Task: estimate the r2SCAN result for CoInNbS3 (P21/m).
Answer: G-modulus 24.4 GPa, E 59.5 GPa, Poisson's ratio σ 0.22, crystallographic density Dx 4.92 g/cm3, bulk modulus −V(∂P/∂V) 29.1 GPa and universal elastic anisotropy index 2.6

Task: estimate the r2SCAN result for Hf5Ru4Zn (P4/mmm).
Answer: N(EF) 0.15 per eV per atom